[r2SCAN] half-Heusler NiZrGe, temperature: 300: fractional four-phonon contribution to the inverse lifetime of heat-carrying phonons at 300 K from Boltzmann transport theory at the r2SCAN level = 5 %, Λ_50 at 300 K (phonon BTE, r2SCAN) = 46.3 nm, lattice thermal conductivity enhancement on isotopic purification at 300 K (r2SCAN) = 18.7 %
[r2SCAN] Ga4Ge3O12 (space group C2/m), temperature: 300: fractional four-phonon contribution to the inverse lifetime of heat-carrying phonons at 300 K from Boltzmann transport theory at the r2SCAN level = 4 %, Λ_50 at 300 K (phonon BTE, r2SCAN) = 62.6 nm
[r2SCAN] RuNbAs (space group F-43m), temperature: 300: fractional four-phonon contribution to the inverse lifetime of heat-carrying phonons at 300 K from Boltzmann transport theory at the r2SCAN level = 6 %, Λ_50 at 300 K (phonon BTE, r2SCAN) = 59.2 nm
[r2SCAN] PdBe2S3 (space group P-4m2), temperature: 300: fractional four-phonon contribution to the inverse lifetime of heat-carrying phonons at 300 K from Boltzmann transport theory at the r2SCAN level = 6 %, Λ_50 at 300 K (phonon BTE, r2SCAN) = 90.3 nm